Calculated properties

compound & space group & case & functional & remark & result \\
\hline
YScIn$_2$N$_4$ & P4mm, No. 99 & (110) surface, 7.0 Å film & HSE12s & - & EA 2.66 eV \\
Ti$_3$VAl$_2$C$_2$ & P$\bar{3}$m1, No. 164 & Ta$_{Ti}$ defect (site 3 of 3), 5.56% Ta & r²SCAN & - & cell length a 3.009 angstrom; c-axis length 27.14 angstrom; average distance from the dopant site to its 3 nearest neighbors 2.128 angstrom; volumetric strain based on volume per atom 0.164 % \\
Ti$_5$Pd & Cmmm, No. 65 & - & SOGGA & - & density of electronic states g(E) within roughly 0.4 eV on either side of the Fermi level 1.481 states/eV per atom \\
TiS$_2$I$_2$ & P$\bar{1}$, No. 2 & nanosheet, 2 layers & rVV10 & - & EA 5.20 eV \\
MoCr & Cmmm, No. 65 & (010) surface, 12.8 Å film & PBEsol & - & work function Φ 4.65 eV \\
MnAl & Pm$\bar{3}$m, No. 221 & Zn$_{Mn}$ defect, 1 in 16 & HSE06 & - & density of electronic states g(E) within roughly 0.4 eV on either side of the Fermi level 0.307 states/eV per atom; near-E$_F$ spin polarization -49.99 %; M$_{tot}$ per cell 54.47 Bohr magnetons; largest atomic spin magnetic moment 4.026 Bohr magnetons \\
RbSnCl$_3$ & Amm2, No. 38 & (010) surface, 15.2 Å film & MS0 & doubtful: the cells may differ in a second way, such as a distortion that only some of them made, so their differences needn't come from the stated change & EA 2.84 eV \\
Rb$_2$HgC$_4$N$_4$ & I4$_1$/amd, No. 141 & neutral O$_{i}$ defect, 44-atom cell & r²SCAN & - & M$_{tot}$ per cell 2 Bohr magnetons; largest atomic spin magnetic moment 1.720 Bohr magnetons \\
InFeTa$_2$O$_8$ & Cm, No. 8 & - & HSE06 & - & magnetization M 0.42 μB per atom \\
Ta5Mo2 & - & (0001) film, about 13 Å thick ({111} on the underlying cubic axes), with V for the outermost Ta & vdW-DF-C09 & - & work function Φ 3.33 eV \\
Mo$_2$Si$_3$C$_5$ & Imm2, No. 44 & (010) surface, 7.6 Å film & HSE06 & - & density of electronic states g(E) within roughly 0.2 eV on either side of the Fermi level 0.133 states/eV per atom \\
SrPdCuGe2 & I-4m2 & - & PBEsol & - & elastic tensor component C$_{33}$ 124.1 GPa; elastic tensor component C$_{44}$ 36.54 GPa; Voigt-Reuss-Hill Poisson ratio ν$_{VRH}$ 0.321; isotropic aggregate V$_P$ 4.300 km/s; polycrystalline transverse sound velocity 2.208 km/s; elastic Debye temperature θ$_D$ 277.0 K \\